- CsInCdBr6 (P312): MACE-MPA-0 (machine-learned potential) shear modulus (VRH average) 5.25 GPa, modulus of elasticity (Hill average) 13.80 GPa, elastic constant C11 23.35 GPa, elastic constant C12 10.55 GPa, elastic constant C13 7.23 GPa, elastic constant C33 17.02 GPa
- Cd4LaY (F-43m): PET-MAD-S 1.6 (machine-learned potential) shear modulus (VRH average) 41.68 GPa, modulus of elasticity (Hill average) 101.0 GPa, elastic constant C11 117.4 GPa, elastic constant C12 28.67 GPa, elastic constant C44 39.98 GPa, Poisson's ratio νH in the Hill approximation 0.211
- magnesite (magnesium carbonate) (No. 167), under 15 GPa pressure: r2SCAN shear modulus (VRH average) 95.16 GPa, modulus of elasticity (Hill average) 244.2 GPa, elastic constant C11 383.4 GPa, elastic constant C12 129.9 GPa, elastic constant C13 120.0 GPa; vs observed: MgCO3 (magnesite, R-3c) at ambient pressure: shear modulus 68 GPa (single crystal, 298 K, isotropic average), Young's modulus 169.7 GPa, C11 259 GPa, C12 75.6 GPa (298 K), C13 58.8 GPa
- Rb2H2Se (No. 15): PBEsol shear modulus (VRH average) 6.25 GPa, modulus of elasticity (Hill average) 16.55 GPa, Poisson's ratio νH in the Hill approximation 0.324, polycrystalline P-wave velocity 2.679 km s⁻¹, speed of sound (shear waves, polycrystal) 1.368 km s⁻¹
- Ca2NiPtGa (Imm2): MACE-MPA-0 (machine-learned potential) shear modulus (VRH average) 32.92 GPa, modulus of elasticity (Hill average) 83.80 GPa, Poisson's ratio νH in the Hill approximation 0.273, polycrystalline P-wave velocity 4.031 km s⁻¹, speed of sound (shear waves, polycrystal) 2.252 km s⁻¹, elastic Debye temperature θD 272.1 K
- TaW3 (No. 71): PET-OMAD-S (machine-learned potential) shear modulus (VRH average) 100.7 GPa, modulus of elasticity (Hill average) 268.0 GPa, Poisson's ratio νH in the Hill approximation 0.331, polycrystalline P-wave velocity 4.596 km s⁻¹, speed of sound (shear waves, polycrystal) 2.311 km s⁻¹, elastic Debye temperature θD 305.4 K
- MgZn4S4Se (No. 160): PET-OMat-S (machine-learned potential) shear modulus (VRH average) 28.70 GPa, modulus of elasticity (Hill average) 74.67 GPa, elastic constant C11 104.1 GPa, elastic constant C12 46.33 GPa, elastic constant C13 35.86 GPa, elastic constant C33 118.3 GPa
- Sn8Si7C (R3m): PET-OMAD-S (machine-learned potential) shear modulus (VRH average) 26.23 GPa, modulus of elasticity (Hill average) 68.81 GPa, elastic constant C11 98.11 GPa, elastic constant C12 40.32 GPa, elastic constant C13 38.27 GPa, elastic constant C33 120.3 GPa
- B2AsP (No. 115): r2SCAN shear modulus (VRH average) 154.3 GPa, modulus of elasticity (Hill average) 348.2 GPa, elastic constant C11 377.0 GPa, elastic constant C12 20.92 GPa, elastic constant C13 71.22 GPa
- In2Ga2P2SbAs (No. 3): PBEsol shear modulus (VRH average) 32.39 GPa, modulus of elasticity (Hill average) 82.72 GPa, largest normal-mode wavenumber at the simulation cell's Brillouin-zone center 310.1 cm-1, alloy formation enthalpy from the P2221 parent compounds InGaPAs and InGaPSb 9.287 meV atom⁻¹, Poisson's ratio νH in the Hill approximation 0.277, empirically predicted hardness HV 4.891 GPa
- Pb4SSe2Te (No. 65): PBEsol shear modulus (VRH average) 29.52 GPa, modulus of elasticity (Hill average) 74.60 GPa, Poisson's ratio νH in the Hill approximation 0.263, polycrystalline P-wave velocity 3.339 km s⁻¹, speed of sound (shear waves, polycrystal) 1.893 km s⁻¹, elastic Debye temperature θD 204.2 K
- In2GaAlSb4 (Pm): PET-OMat-S (machine-learned potential) shear modulus (VRH average) 21.21 GPa, modulus of elasticity (Hill average) 54.37 GPa, Poisson's ratio νH in the Hill approximation 0.282, empirically predicted hardness HV 3.203 GPa, polycrystalline P-wave velocity 3.709 km s⁻¹, speed of sound (shear waves, polycrystal) 2.045 km s⁻¹
- ordered RhZn0.5Mg0.5 (No. 123): MACE-MPA-0 (machine-learned potential) shear modulus (VRH average) 67.18 GPa, modulus of elasticity (Hill average) 171.1 GPa, elastic constant C11 187.9 GPa, elastic constant C12 95.62 GPa, elastic constant C13 93.74 GPa, elastic constant C33 192.2 GPa
- InAl3B2As6 (No. 156): PET-OMat-S (machine-learned potential) shear modulus (VRH average) 38.35 GPa, modulus of elasticity (Hill average) 97.74 GPa, elastic constant C11 115.0 GPa, elastic constant C12 46.16 GPa, elastic constant C13 39.96 GPa, elastic constant C33 175.8 GPa
- BeHg2Te3 (Cmc21): PET-OMat-S+D3(BJ) (machine-learned potential) shear modulus (VRH average) 19.20 GPa, modulus of elasticity (Hill average) 50.57 GPa, Poisson's ratio νH in the Hill approximation 0.317, polycrystalline P-wave velocity 3.119 km s⁻¹, speed of sound (shear waves, polycrystal) 1.614 km s⁻¹, elastic Debye temperature θD 173.5 K
- B4CO4 (I-4): PET-OMAD-S (machine-learned potential) shear modulus (VRH average) 216.8 GPa, modulus of elasticity (Hill average) 502.8 GPa, elastic constant C11 465.6 GPa, elastic constant C12 168.3 GPa, elastic constant C13 130.7 GPa, elastic constant C33 429.4 GPa
- ordered Ta0.75Nb0.25Ru (No. 44): PET-OMAD-S (machine-learned potential) shear modulus (VRH average) 62.98 GPa, modulus of elasticity (Hill average) 174.4 GPa, largest normal-mode wavenumber at the simulation cell's Brillouin-zone center 229.4 cm-1, alloy formation enthalpy from the Cmmm parent compounds TaRu and NbRu -0.393 meV atom⁻¹, Poisson's ratio νH in the Hill approximation 0.384, polycrystalline P-wave velocity 4.900 km s⁻¹
- BaCd2C3N6 (No. 12): PET-MAD-S 1.6 (machine-learned potential) shear modulus (VRH average) 16.98 GPa, modulus of elasticity (Hill average) 47.38 GPa, largest normal-mode wavenumber at the simulation cell's Brillouin-zone center 2009 cm-1, alloy formation enthalpy from the R-3m parent compounds CdCN2 and BaCN2 29.38 meV atom⁻¹, Poisson's ratio νH in the Hill approximation 0.395, polycrystalline P-wave velocity 4.717 km s⁻¹
- Rh2B (No. 58): PET-OMat-S (machine-learned potential) shear modulus (VRH average) 63.16 GPa, modulus of elasticity (Hill average) 173.2 GPa, Poisson's ratio νH in the Hill approximation 0.371, polycrystalline P-wave velocity 5.581 km s⁻¹, speed of sound (shear waves, polycrystal) 2.525 km s⁻¹, elastic Debye temperature θD 369.2 K
- ReRh2 (No. 71): PET-OMat-S (machine-learned potential) shear modulus (VRH average) 153.9 GPa, modulus of elasticity (Hill average) 391.2 GPa, Poisson's ratio νH in the Hill approximation 0.271, polycrystalline P-wave velocity 5.670 km s⁻¹, speed of sound (shear waves, polycrystal) 3.178 km s⁻¹, elastic Debye temperature θD 434.4 K
- Y3PdIn2Al3 (No. 189): SevenNet-l3i5 (machine-learned potential) shear modulus (VRH average) 28.07 GPa, modulus of elasticity (Hill average) 74.65 GPa, elastic constant C11 101.6 GPa, elastic constant C12 57.47 GPa, elastic constant C13 56.42 GPa, elastic constant C33 114.8 GPa
- Ba3SrBi2In2S10 (No. 8): PET-OMat-S+D3(BJ) (machine-learned potential) shear modulus (VRH average) 23.04 GPa, modulus of elasticity (Hill average) 58.86 GPa, largest normal-mode wavenumber at the simulation cell's Brillouin-zone center 336.7 cm-1, alloy formation enthalpy from the Cmc21 parent compounds Ba2BiInS5 and Sr2BiInS5 0.767 meV atom⁻¹, Poisson's ratio νH in the Hill approximation 0.277, polycrystalline P-wave velocity 3.819 km s⁻¹
- Ca3SiO5 (P-43m): PBEsol shear modulus (VRH average) 43.78 GPa, modulus of elasticity (Hill average) 115.8 GPa, elastic constant C11 145.0 GPa, elastic constant C12 91.24 GPa, elastic constant C44 60.70 GPa; vs observed: Ca3SiO5 (phase not stated): Young's modulus 135 GPa
- Ca2CdNi2 (Immm): PET-OMat-S (machine-learned potential) shear modulus (VRH average) 25.09 GPa, modulus of elasticity (Hill average) 65.42 GPa, Poisson's ratio νH in the Hill approximation 0.304, polycrystalline P-wave velocity 4.247 km s⁻¹, speed of sound (shear waves, polycrystal) 2.255 km s⁻¹, elastic Debye temperature θD 272.5 K
- InGaTe2S (No. 8): rVV10 shear modulus (VRH average) 11.99 GPa, modulus of elasticity (Hill average) 31.69 GPa, largest normal-mode wavenumber at the simulation cell's Brillouin-zone center 289.8 cm-1, alloy formation enthalpy from the Cmc21 parent compounds InGaTe3 and InGaS3 54.29 meV atom⁻¹, Poisson's ratio νH in the Hill approximation 0.322
- Sc4O (No. 221): MACE-MPA-0 (machine-learned potential) shear modulus (VRH average) 44.97 GPa, modulus of elasticity (Hill average) 112.3 GPa, elastic constant C11 104.5 GPa, elastic constant C12 59.42 GPa, elastic constant C44 71.17 GPa, Poisson's ratio νH in the Hill approximation 0.249
- aluminium niobate (No. 119), starting from the I-4m2 structure: MACE-MPA-0 (machine-learned potential) shear modulus (VRH average) 56.99 GPa, modulus of elasticity (Hill average) 152.9 GPa, elastic constant C11 294.1 GPa, elastic constant C12 134.3 GPa, elastic constant C13 121.4 GPa, elastic constant C33 170.2 GPa
- Sr2AgCuS4 (No. 12): PBEsol shear modulus (VRH average) 16.27 GPa, modulus of elasticity (Hill average) 44.14 GPa, Poisson's ratio νH in the Hill approximation 0.356, polycrystalline P-wave velocity 4.138 km s⁻¹, speed of sound (shear waves, polycrystal) 1.955 km s⁻¹, elastic Debye temperature θD 229.8 K
- RhPdZnAl (No. 99): PET-MAD-S 1.6 (machine-learned potential) shear modulus (VRH average) 72.09 GPa, modulus of elasticity (Hill average) 187.2 GPa, elastic constant C11 223.2 GPa, elastic constant C12 128.5 GPa, elastic constant C13 122.3 GPa, elastic constant C33 200.9 GPa
- LiSb3O4Cl2 (Amm2): MACE-MPA-0 (machine-learned potential) shear modulus (VRH average) 14.76 GPa, modulus of elasticity (Hill average) 39.07 GPa, Poisson's ratio νH in the Hill approximation 0.323, polycrystalline P-wave velocity 3.398 km s⁻¹, speed of sound (shear waves, polycrystal) 1.736 km s⁻¹, elastic Debye temperature θD 224.4 K
- ordered TaGe0.5Si1.5 (No. 38): PET-MAD-S 1.6 (machine-learned potential) shear modulus (VRH average) 132.0 GPa, modulus of elasticity (Hill average) 307.4 GPa, Poisson's ratio νH in the Hill approximation 0.165, polycrystalline P-wave velocity 5.803 km s⁻¹, speed of sound (shear waves, polycrystal) 3.676 km s⁻¹, elastic Debye temperature θD 491.4 K
- CsRbIBr (No. 44): PET-MAD-S 1.6 (machine-learned potential) shear modulus (VRH average) 5.08 GPa, modulus of elasticity (Hill average) 13.05 GPa, largest normal-mode wavenumber at the simulation cell's Brillouin-zone center 87.44 cm-1, alloy formation enthalpy from the P-6m2 parent compounds CsRbBr2 and CsRbI2 8.482 meV atom⁻¹, Poisson's ratio νH in the Hill approximation 0.285, polycrystalline P-wave velocity 2.177 km s⁻¹